First-principles data

BaCo2B2 in No. 139, neutral v_B, supercell size: 25 atoms, reference: pure elements / PET-OMat-S (machine-learned potential) / formation energy 1.94 eV
zinc-blende InP in F-43m, (110) surface, 18.7 Å film / HSE06 / E_surf 0.69 J/m² [lab value: surface energy 0.86 J/m² ((110) face, fracture surface energy)]
half-Heusler ZrNiGe in No. 216, P_Ge, 1 of 8 replaced / HSE06 / calculated largest gap near EF 0.769 eV / calculated energy separation between the highest filled and lowest empty states 0.000 eV
MgV4S8 in No. 216 / HSE06 / calculated E_gap 1.50 eV
Pd3ZnIn2 in P4/mmm / PBEsol / enthalpy of formation -0.52 eV atom⁻¹
CrS2 in No. 160, free-standing 2D crystal, 1 monolayer / PBEsol+DMFT / maximum long-time d-shell magnetic moment in the paramagnetic phase 0.058 μ_B / max. instantaneous d moment 1.914 μ_B
Pd7SnSb2 in Fmmm, Cd substituting for Sb, 1 in 6 / r²SCAN / average DOS within approximately ±0.4 eV of the Fermi level 0.323 states/eV per atom
PbO2 in No. 58 / HSEsol+SOC (remark: doubtful: the gap is so narrow that the bands may be crossed or inverted) / calculated E_gap 0.08 eV [lab value: PbO2 (β, P42/mnm): optical gap 1.7 eV]
MgY3Pd2CuAl2(0 1 0) slab in No. 38, 12.3 Å thick film / PBEsol / workfunction 3.09 eV
LiCu2AgZrSe4 in No. 111 / SevenNet-0 (machine-learned potential) (remark: doubtful: the cell and its end members may not have kept one structure) / alloy formation enthalpy from the P-43m parent compounds LiAg3ZrSe4 and LiCu3ZrSe4 -15.07 meV atom⁻¹
Ag5Sn in No. 12 / r²SCAN / mean separation ⟨d⟩ between silver and its 12 closest neighbors 2.956 Å
Hf5Se7Te3 in P3m1, neutral Te vacancy (site 1 of 3), 45-atom cell, from the pure elements / r²SCAN+SOC (remark: doubtful: it includes the strain energy of another functional's geometry) / formation energy 2.87 eV
FePt3Ga in C2/c, (010) surface, 7.2 Å film / HSEsol / workfunction 5.13 eV
Nb4Rh in No. 166 / r²SCAN / mean atomic volume 17.0 A^3/atom
BaHfWN4(1 0 0) slab in No. 11, 10.8 Å thick film / mTASK / ionization potential 4.41 eV
Nb2MoNi in P4/mmm / MS-PBEl (remark: doubtful: it includes the strain energy of another functional's geometry) / enthalpy of formation -0.10 eV atom⁻¹